Relaxed structures from a DFT study of Ni on Ta's site at the ⟨100⟩ edge dislocation in Ta (Im-3m)

They can include metastable forms and reference structures, such as a clean host or a free molecule. Learned potentials proposed many of the starting structures, and made any amorphous part.

The defect in the perfect supercell (NiTa251), relaxed in PBEsol with the first 46 atoms held:
252
Lattice="22.9729 0 0 11.4865 20.8855 0 0 0 9.2825" pbc="T T T"
Ta 11.487 2.321 0
Ta 11.487 6.962 0
Ta 6.564 9.283 0
Ta 9.846 9.283 0
Ta 13.127 9.283 0
Ta 18.05 11.603 0
Ta 21.332 11.603 0
Ta 24.614 11.603 0
Ta 22.973 13.924 0
Ta 22.973 18.565 0
Ta 11.487 0 2.321
Ta 11.487 4.641 2.321
Ta 9.846 6.962 2.321
Ta 13.127 6.962 2.321
Ta 8.205 9.283 2.321
Ta 11.487 9.283 2.321
Ta 14.768 9.283 2.321
Ta 19.691 11.603 2.321
Ta 22.973 11.603 2.321
Ta 26.255 11.603 2.321
Ta 21.332 13.924 2.321
Ta 24.614 13.924 2.321
Ta 22.973 16.244 2.321
Ta 11.487 2.321 4.641
Ta 11.487 6.962 4.641
Ta 6.564 9.283 4.641
Ta 9.846 9.283 4.641
Ta 13.127 9.283 4.641
Ta 18.05 11.603 4.641
Ta 21.332 11.603 4.641
Ta 24.614 11.603 4.641
Ta 22.973 13.924 4.641
Ta 22.973 18.565 4.641
Ta 11.487 0 6.962
Ta 11.487 4.641 6.962
Ta 9.846 6.962 6.962
Ta 13.127 6.962 6.962
Ta 8.205 9.283 6.962
Ta 11.487 9.283 6.962
Ta 14.768 9.283 6.962
Ta 19.691 11.603 6.962
Ta 22.973 11.603 6.962
Ta 26.255 11.603 6.962
Ta 21.332 13.924 6.962
Ta 24.614 13.924 6.962
Ta 22.973 16.244 6.962
Ni 0.001 0.001 0.001
Ta 3.286 -0.001 0.001
Ta 6.57 0.001 0.001
Ta 9.842 0 0.001
Ta 13.131 0.001 0
Ta 16.404 0 -0.001
Ta 19.688 0.002 0
Ta 1.612 2.279 -0.001
Ta 4.904 2.313 0.002
Ta 8.203 2.32 0.001
Ta 18.068 2.314 -0.001
Ta 3.27 4.624 0
Ta 6.557 4.635 0
Ta 9.844 4.64 0.001
Ta 13.13 4.64 0
Ta 16.416 4.635 0
Ta 19.703 4.624 -0.001
Ta 4.919 6.956 -0.001
Ta 8.204 6.96 0
Ta 14.77 6.96 0.001
Ta 18.055 6.954 0
Ta 16.41 9.28 0
Ta 19.691 9.28 0
Ta 22.973 9.278 -0.001
Ta 26.256 9.28 -0.001
Ta 8.205 11.607 0.001
Ta 11.488 11.608 0.001
Ta 14.769 11.605 0
Ta 27.896 11.605 0.001
Ta 9.848 13.931 0.002
Ta 13.127 13.929 0.001
Ta 16.405 13.931 0.001
Ta 19.69 13.925 0
Ta 26.256 13.926 0
Ta 29.542 13.931 0.001
Ta 21.33 16.246 0
Ta 24.616 16.246 0
Ta 11.488 16.266 0.002
Ta 14.758 16.261 0.001
Ta 18.044 16.251 0
Ta 27.903 16.251 0.001
Ta 31.19 16.262 0.001
Ta 13.1 18.604 0.003
Ta 16.392 18.572 0.001
Ta 19.688 18.566 0.001
Ta 32.849 18.607 0.002
Ta 1.611 0.003 2.289
Ta 4.902 0.001 2.321
Ta 8.204 0 2.322
Ta 14.77 -0.001 2.321
Ta 18.073 -0.001 2.318
Ta 3.264 2.309 2.316
Ta 6.554 2.317 2.321
Ta 9.844 2.321 2.322
Ta 13.13 2.32 2.321
Ta 16.419 2.314 2.318
Ta 19.71 2.308 2.314
Ta 22.971 2.323 2.327
Ta 4.915 4.635 2.32
Ta 8.2 4.639 2.322
Ta 14.774 4.639 2.321
Ta 18.058 4.633 2.32
Ta 21.335 4.627 2.311
Ta 24.609 4.627 2.312
Ta 6.561 6.96 2.32
Ta 16.413 6.959 2.32
Ta 19.695 6.955 2.32
Ta 22.972 6.953 2.32
Ta 26.252 6.956 2.32
Ta 18.05 9.282 2.32
Ta 21.333 9.28 2.319
Ta 24.614 9.28 2.318
Ta 27.896 9.282 2.32
Ta 6.564 11.605 2.321
Ta 9.846 11.606 2.319
Ta 13.128 11.606 2.319
Ta 16.41 11.604 2.321
Ta 8.209 13.931 2.322
Ta 11.486 13.932 2.322
Ta 14.766 13.93 2.321
Ta 18.047 13.926 2.319
Ta 27.899 13.927 2.32
Ta 19.686 16.247 2.322
Ta 26.261 16.247 2.321
Ta 9.851 16.259 2.313
Ta 13.125 16.259 2.314
Ta 16.402 16.252 2.32
Ta 29.545 16.251 2.32
Ta 11.489 18.562 2.33
Ta 14.75 18.578 2.318
Ta 18.041 18.571 2.321
Ta 21.331 18.565 2.321
Ta 24.616 18.565 2.321
Ta 27.905 18.57 2.317
Ta 31.197 18.576 2.316
Ta 32.848 20.883 2.29
Ta 0.001 0 4.642
Ta 3.262 0.002 4.64
Ta 6.553 0.001 4.643
Ta 9.843 0 4.641
Ta 13.131 0 4.641
Ta 16.421 -0.001 4.64
Ta 19.712 -0.001 4.642
Ta 1.632 2.306 4.641
Ta 4.911 2.316 4.643
Ta 8.198 2.32 4.642
Ta 14.775 2.319 4.641
Ta 18.062 2.314 4.64
Ta 21.34 2.305 4.64
Ta 3.273 4.635 4.641
Ta 6.557 4.637 4.641
Ta 9.844 4.64 4.642
Ta 13.13 4.64 4.641
Ta 16.416 4.636 4.641
Ta 19.7 4.634 4.64
Ta 22.971 4.657 4.639
Ta 4.92 6.958 4.641
Ta 8.201 6.959 4.641
Ta 14.772 6.959 4.641
Ta 18.053 6.957 4.642
Ta 21.331 6.963 4.641
Ta 24.614 6.963 4.639
Ta 16.41 9.282 4.641
Ta 19.691 9.281 4.641
Ta 22.974 9.282 4.641
Ta 26.255 9.282 4.64
Ta 8.206 11.605 4.643
Ta 11.486 11.604 4.642
Ta 14.769 11.605 4.641
Ta 27.897 11.604 4.642
Ta 9.846 13.924 4.643
Ta 13.129 13.923 4.642
Ta 16.407 13.929 4.641
Ta 19.688 13.927 4.641
Ta 26.259 13.927 4.642
Ta 29.54 13.928 4.642
Ta 11.49 16.229 4.644
Ta 21.33 16.246 4.642
Ta 24.616 16.246 4.641
Ta 27.903 16.249 4.642
Ta 14.76 16.253 4.643
Ta 18.044 16.25 4.642
Ta 31.187 16.251 4.642
Ta 13.12 18.582 4.643
Ta 16.398 18.572 4.643
Ta 19.685 18.567 4.642
Ta 26.262 18.566 4.641
Ta 29.55 18.57 4.64
Ta 32.829 18.58 4.643
Ta 1.612 0.004 6.994
Ta 4.901 0.002 6.964
Ta 8.204 0.001 6.961
Ta 14.77 0 6.961
Ta 18.072 -0.001 6.961
Ta 21.363 -0.002 6.995
Ta 3.264 2.311 6.967
Ta 6.555 2.316 6.965
Ta 9.844 2.321 6.961
Ta 13.129 2.321 6.961
Ta 16.419 2.315 6.962
Ta 19.71 2.308 6.966
Ta 22.971 2.324 6.952
Ta 4.916 4.635 6.963
Ta 8.2 4.639 6.962
Ta 14.774 4.639 6.961
Ta 18.058 4.634 6.963
Ta 21.336 4.627 6.969
Ta 24.61 4.628 6.97
Ta 6.561 6.96 6.963
Ta 16.413 6.959 6.964
Ta 19.694 6.955 6.962
Ta 22.974 6.954 6.96
Ta 26.252 6.955 6.961
Ta 18.05 9.281 6.962
Ta 21.332 9.28 6.963
Ta 24.614 9.28 6.963
Ta 27.896 9.282 6.962
Ta 6.564 11.604 6.963
Ta 9.846 11.607 6.965
Ta 13.127 11.606 6.964
Ta 16.41 11.603 6.962
Ta 8.209 13.931 6.963
Ta 11.488 13.933 6.962
Ta 14.766 13.93 6.963
Ta 18.047 13.927 6.963
Ta 27.899 13.927 6.963
Ta 19.686 16.247 6.962
Ta 26.26 16.247 6.961
Ta 9.851 16.259 6.971
Ta 13.125 16.258 6.972
Ta 16.402 16.253 6.963
Ta 29.545 16.252 6.963
Ta 11.49 18.563 6.956
Ta 14.75 18.578 6.969
Ta 18.041 18.572 6.964
Ta 21.33 18.565 6.961
Ta 24.616 18.564 6.961
Ta 27.906 18.569 6.962
Ta 31.196 18.576 6.967
Ta 14.772 2.32 9.281
Ta 21.36 2.282 9.281
Ta 22.973 4.621 9.281
Ta 21.333 6.957 9.281
Ta 24.612 6.955 9.281
Ta 26.258 18.566 9.281
Ta 29.556 18.573 9.281
